Calculated properties

We ran DD-r2SCAN on substitutional Pb on the Al site in α-alumina (R-3c) (in its lowest form at each charge) (remark: not checked against measurements) and found that its ε(0/+1) − E_v is 5.37 eV, its pressure derivative of the (+1/0) level position above the valence-band maximum is 18 meV/GPa and its ∂(E_CBM − ε(+1/0))/∂P is 33 meV/GPa.
When interstitial Pt in 1T-HfS2 (P-3m1) is calculated with G₀W₀@r2SCAN + r2SCAN+rVV10 relaxation energies (remark: a lower state may be missing; spin-orbit coupling matters here, and is left out; less sure for a partly filled d or f shell; not converged with the cell's size; not checked against measurements), the ε(0/+2) − E_v is 0.75 eV.
We ran HISS on Ga on Si's site next to a vacancy of Si in 4H-SiC (P63mc) (on the hexagonal site of Si and the hexagonal site of Si, net spin 2 μB at charge -1 and 3 μB at charge -2) (remark: the same atoms are lower as another defect; the spin is unsure; may be a broken-symmetry spin state; the pair isn't bound at some charges; this method missed its lab check) and found that its ε(-2/-1) − E_v is 2.21 eV and its E_c − ε(-2/-1) is 1.47 eV.
When substitutional Rh on the Pb site in Pb2ZrTiO6 (PZT 50/50) (R3m) (on the 3a site with 9 O neighbours at a mean 2.77 Å) is calculated with G₀W₀@r2SCAN + r2SCAN relaxation energies (remark: less sure for a partly filled d or f shell; a charge may not be stable; the host's gap is unsure; not converged with the cell's size; not checked against measurements), the ε(0/+1) − E_v is 1.64 eV and the ε(-1/0) − E_v is 1.80 eV.